Computed values

At the r2SCAN level, Zr at the Σ13 (431)[-111] symmetric tilt grain boundary in bcc Mo (Mo substitutional site, 2.3 Å off the boundary plane, 1 solute/1.01 nm²) (remark: this method missed its lab check) shows a dopant or impurity segregation energy, bulk Mo substitutional site as zero (negative if trapped) of 0.05 eV.